gaseous BF3
functional: PBE0-D3(BJ)
total dipole moment: 0.00 D
highest occupied molecular orbital (HOMO) level: -12.24 eV
calculated HOMO-LUMO gap: 11.96 eV
vibrational energy at 0 K: 32.9 kJ/mol
S⦵ at 298 K: 255 J/(mol K)